Calculated properties

| formula | method | remark | result |
|---|---|---|---|
| Sn0.57Zn0.24In0.11Ga0.08Ox glass | r2SCAN+rVV10 | a learned potential made the glass | density (d) 6.319 g/cc; elastic modulus 116 GPa; average coordination number of the cations 5.35; average nearest-neighbor bond length 2.048 Å; E_form -1.74 eV/atom |
| Se0.35Te0.34Sb0.31 glass | r2SCAN+rVV10 | a learned potential made the glass | density (d) 5.529 g/cc; elastic modulus 21.4 GPa; average nearest-neighbor bond length 2.738 Å; E_form -0.0717 eV/atom |
| Te0.58Se0.32Ge0.1 glass | r2SCAN+rVV10 | a learned potential made the glass | density (d) 5.219 g/cc; elastic modulus 18.3 GPa; mean coordination 2.32; average nearest-neighbor bond length 2.628 Å; E_form 0.0251 eV/atom |
| non-crystalline tantalum-nickel (80 at.% Ta and 20 at.% Ni) | r2SCAN | a learned potential made the glass | density (d) 15.34 g/cc; mean coordination 12.5; average nearest-neighbor bond length 2.897 Å; E_form 0.0474 eV/atom |
| amorphous Zr79Si21 oxide | r2SCAN+rVV10 | a learned potential made the glass | density (d) 4.884 g/cc; elastic modulus 120 GPa; average coordination number of the cations 5.93; average nearest-neighbor bond length 2.063 Å; E_form -3.49 eV/atom |
| Te0.36As0.24Se0.24Sb0.16 glass | r2SCAN+rVV10 | a learned potential made the glass | density (d) 5.307 g/cc; elastic modulus 19.6 GPa; mean coordination 2.53; average nearest-neighbor bond length 2.666 Å; E_form 0.00642 eV/atom |
| amorphous Hf65Pb25Si10 oxide | r2SCAN+rVV10 | a learned potential made the glass | density (d) 8.456 g/cc; elastic modulus 98.2 GPa; average coordination number of the cations 5.77; average nearest-neighbor bond length 2.154 Å; E_form -3.19 eV/atom |
| magnesium silicon oxynitride glass (Mg0.5Si0.5O1.369N0.087) | a learned potential | - | mass per unit volume 2.656 g/cc; atomic number density 79.65 atoms/nm³; average coordination number of the cations 4.373 |
| silicon magnesium oxynitride glass (Si0.87Mg0.13O0.609N0.841) | r2SCAN+rVV10 | a learned potential made the glass | density (d) 2.804 g/cc; elastic modulus 171 GPa; average coordination number of the cations 4.09; average nearest-neighbor bond length 1.763 Å; E_form -1.79 eV/atom |
| amorphous Si24Ge15Se51S10 | r2SCAN+rVV10 | a learned potential made the glass | density (d) 3.478 g/cc; elastic modulus 15.6 GPa; mean coordination 2.75; average nearest-neighbor bond length 2.339 Å; E_form -0.350 eV/atom |
| Se0.57Sb0.38In0.05 glass | r2SCAN+rVV10 | a learned potential made the glass | density (d) 5.329 g/cc; elastic modulus 22.4 GPa; mean coordination 2.82; average nearest-neighbor bond length 2.684 Å; E_form -0.230 eV/atom |
| Nb0.59Ti0.41Ox glass | r2SCAN+rVV10 | a learned potential made the glass | density (d) 4.168 g/cc; elastic modulus 73.4 GPa; average coordination number of the cations 5.51; average nearest-neighbor bond length 1.933 Å; E_form -3.00 eV/atom |